First-principles data

pristine W(110), reaction CH3O3S* → CH3O2S* + O* at a full inhibitor layer of methanesulfonic acid (bound by MeSO3H → CH3SO3* + ½ H2; 6.1 per nm²), 1.48 nm² of surface per supercell by transition-state theory on optB88-vdW//r2SCAN+rVV10 (remark: r2SCAN+rVV10 missed its lab check on layers' densities and losses; the products may lie far above their lowest places) => log10(k_−1/s⁻¹) for the reverse step at 250 °C -6.4
pristine Ru(0001), reaction HfCp(NMe2)3 → C11H22HfN3* + H* (by C-H scission; HfCp(NMe2)3 = (cyclopentadienyl)tris(dimethylamido)hafnium) at a full inhibitor layer of methanesulfonic acid (bound by MeSO3H → CH3SO3* + ½ H2; 5.7 per nm²), less one molecule per cell,, supercell area 1.57 nm², p_gas = 10 Pa by transition-state theory on optB88-vdW//r2SCAN+rVV10 (remark: not checked against measurements; a product has no bond to the surface, and might desorb; the inhibitors move aside, over an unknown barrier; with estimated vibrations) => log10(k_−1/s⁻¹) for the reverse step at 250 °C -0.9
pristine Mo(110), reaction ZnEt2 → C4H9Zn* + H* (by C-H scission; ZnEt2 = diethylzinc) at a full inhibitor layer of (dimethylamino)trimethylsilane (bound by SiMe3(NMe2) → SiC5H14N* + ½ H2; 2.0 per nm²), supercell area 1.54 nm², p_gas = 10 Pa by transition-state theory on rev-vdW-DF2//r2SCAN+rVV10 (remark: not checked against measurements; an unconfirmed saddle; other bonds change too; the inhibitors move aside, over an unknown barrier; with estimated vibrations) => log10(k_−1/s⁻¹) for the reverse step at 250 °C -6.4
amorphous SiO2 surface with an OH density of 4.1 nm⁻², reaction O-H* + SiMe3(NEt2) → O-SiMe3* + HNEt2 (SiMe3(NEt2) = (diethylamino)trimethylsilane), supercell area 1.45 nm², p_gas = 10 Pa by transition-state theory on r2SCAN+rVV10 (remark: this method missed its lab check on sticking probabilities; one patch of a glass that a learned potential made; the reference surface relaxed to a lower form; the slab has a lower form) => log10(k_−1/s⁻¹) for the reverse step at 250 °C 1.3, base-10 logarithm of the reactive sticking coefficient, 250 °C -2.5
TiN(100) (clean surface), reaction RuCp2 → C10H9Ru* + H* (by C-H scission, with the H going to the surface's N; RuCp2 = bis(cyclopentadienyl)ruthenium) at a full inhibitor layer of acetic acid (bound by AcOH → C2H3O2* + ½ H2; 5.6 per nm²), supercell area 1.78 nm², p_gas = 10 Pa by transition-state theory on rev-vdW-DF2//r2SCAN+rVV10 (remark: not checked against measurements; a higher saddle may lie on the way; a product has no bond to the surface, and might desorb; with estimated vibrations) => log10(k_−1/s⁻¹) for the reverse step at 250 °C 6.0
amorphous HfO2 surface with an OH density of 6.7 nm⁻², reaction O-H* + Hf(OtBu)4 → O-Hf(OtBu)3* + tBuOH (Hf(OtBu)4 = tetrakis(tert-butoxo)hafnium) at a full inhibitor layer of butanethiol (bound by BuSH + OH* → C4H9S* + H2O; 3.3 per nm²), supercell area 1.19 nm², p_gas = 10 Pa by transition-state theory on rev-vdW-DF2//r2SCAN+rVV10 (remark: not checked against measurements; a surface atom is drawn up, over an unknown barrier; an unconfirmed saddle; one patch of a glass that a learned potential made; with estimated vibrations) => log10(k_−1/s⁻¹) for the reverse step at 250 °C 10.4, base-10 logarithm of the reactive sticking coefficient, 250 °C -19.6
pristine Cu(111), reaction Hf(NMe2)4 → C8H23HfN4* + H* (by C-H scission; Hf(NMe2)4 = tetrakis(dimethylamido)hafnium) at a full inhibitor layer of pivalic acid (bound by tBuCOOH → C5H9O2* + ½ H2; 3.4 per nm²), supercell area 1.48 nm², p_gas = 10 Pa by transition-state theory on optB88-vdW//r2SCAN+rVV10 (remark: not checked against measurements; a product has no bond to the surface, and might desorb; the inhibitors move aside, over an unknown barrier; with estimated vibrations) => log10(k_−1/s⁻¹) for the reverse step at 250 °C 8.0